FeMoPSb (Pm) was studied in r2SCAN meta-GGA, where its magnetic moment per atom equals 0.4 μB per atom.